First-principles data

According to vdW-DF-cx, Ga substituting for Hf in Mg2HfSiO6 (R3) (1 in 4) has a total spin magnetic moment of the cell of 0.994 Bohr magnetons and a maximum atom-resolved spin moment of 0.092 Bohr magnetons.

According to DFT (r2SCAN), VTiSi2 (Cmmm) has a cell length a of 3.466 Å, a unit cell dimension b of 4.227 Å and a cell parameter along the c axis of 7.425 Å.

According to DFT (PBE), β-molybdenum diboride (R-3m) has a DOS within ~0.4 eV of E$_F$ of 0.288 states/eV per atom.

At the PBE+rVV10L level, an atomically thin sheet of Ti$_2$S$_3$Se (Cm) (3 layers) (remark: doubtful) shows an EA of 5.9 eV.

At the DFT (LDA) level, LaGaTe3 (P3m1) shows a theoretical E$_g$ of 0.3 eV.

At the DFT (r2SCAN) level, a phosphorus-on-arsenic substitution (PAs) in B1 yttrium monoarsenide (1 in 16) shows a DOS within ~0.4 eV of E$_F$ of 0.075 states/eV per atom.

According to r²SCAN+rVV10, a neutral tellurium vacancy (VTe) (site 2 of 6) in a sheet of ScBiSb$_2$Te$_6$ (20-atom cell) (remark: doubtful) has an ionization energy of 5.1 eV.

At the MACE-MPA-0 (machine-learned potential) level, Nb$_3$W$_2$Mo(11-20) (P3m1) (9.1 Å film) shows a surface energy σ of 2.6 J/m².

Measurements on bulk FeAsS (P21/c) find a band gap of 0.78 eV. According to DFT (PBEsol), a (001) slab of arsenopyrite (iron arsenide sulfide) (10.5 Å film) (remark: doubtful) has a theoretical E$_g$ of 0.0 eV.

According to DFT (PBEsol), BaSrZrPbO6 (P42/mmc) (remark: doubtful) has an orientationally averaged effective hole mass (harmonic average) of 1.179 m₀.

According to DFT (PBEsol), Bi$_4$Se$_3$SI$_4$ (Pm) (remark: doubtful) has an orientationally averaged effective hole mass (harmonic average) of 1.727 m₀.

At the HSE06@PBE level, an atomically thin sheet of CdTeMoO$_6$ (P-42$_1$m) (2 layers) shows an EA of 4.4 eV.